At the r2SCAN meta-GGA level, ScCrF6 (Fm-3m) shows a density of 2.92 g/cc, a decomposition energy (negative if stable) of 4 meV/atom and an atomisation energy per atom of 5.27 eV atom⁻¹.
According to the learned potential PET-MAD, at its own relaxed structure and not DFT's, TiTa2MoSe2 (P4mm) has an equilibrium volume predicted by a machine-learned interatomic potential of 18.78 Å³/atom, a MLIP formation energy of the MLIP-relaxed structure of -0.706 eV atom⁻¹ and a MLIP E_hull (MLIP-relaxed structure) of 77 meV/atom.
According to r2SCAN+rVV10, MnRhSb (F-43m) has a ΔE_f of -0.45 eV atom⁻¹.
According to r2SCAN meta-GGA, V3BC (Cmcm) has a volume of 10.1 Å³/atom.
According to r2SCAN+D4, Li4BiS2Br3 (R-3m) has a ΔE_f of -1.39 eV atom⁻¹.
At the DFT (PBE) level, hafnium monoboride (HfB) (C2/m) shows a ΔE_f of -0.73 eV atom⁻¹. Measurements on HfB (phase not stated) find a formation enthalpy of -47 kcal/mol (298 K).
According to r2SCAN meta-GGA, orthorhombic lithium copper vanadate has a density of 4.34 g/cc, a decomposition energy (negative if stable) of 3 meV/atom and an atomisation energy per atom of 5.10 eV atom⁻¹.
At the r2SCAN meta-GGA level, LaSnSi (Cmcm) shows a volume of 27.0 Å³/atom.
According to r2SCAN+U, beta-BiFeO3 (Pnma) has a ΔE_f of -1.51 eV atom⁻¹.
According to r2SCAN+U, CoTcF6 (R-3) has a largest local moment of 2.64 Bohr magnetons, a magnetic polarization J of 0.00 T and an energy advantage of parallel spin alignment over the best alternative arrangement of -28 meV per magnetic atom.
According to r2SCAN+rVV10, wolframite-type FeVO4 (P2/c) has a ΔE_f of -2.19 eV atom⁻¹. When FeVO4 (P-1) is measured, the formation enthalpy is -277.72 kcal/mol (298 K).
At the r2SCAN+U+rVV10 level, KMn4O8 (C2/m) (remark: the magnetic order is undecided) shows a net magnetization of 0.38 μB per atom.